Simulation summary

At the r2SCAN with HSE06 band edges level, F vacancy in Rb2PdF6 in Fm-3m (in the growth that favours it most) shows a midgap formation energy of 0.71 eV. According to r2SCAN+rVV10 with HSE06 band edges, interstitial titanium (Ti_i) in h-BN (at the allowed chemical potentials that minimize its formation energy) has a midgap formation energy of 4.49 eV.